Computed values

formula  symmetry  system  method  result
La3Ni4Si2 (110)  C2/m  14.9 Å film  HSE06  mean density of states in a window of roughly ±0.2 eV centred on E_F 0.545 states/eV per atom
LiTlHgTe2  C2/m  -  r2SCAN  E_form -0.53 eV/atom
ScFeSi  -  (100) film, about 10 Å thick (on the ordered crystal's own axes), with Mn for the outermost Fe  PBEsol  WF 4.02 eV
MgHfAl2  P4/mmm  silver at the magnesium position (Ag_Mg), 1 in 8  r2SCAN  unit cell dimension a 4.193 Å; length of lattice vector c 4.059 Å; average bond length at the dopant site (12 nearest neighbors) 2.913 Å; relative change in volume per atom -0.512 %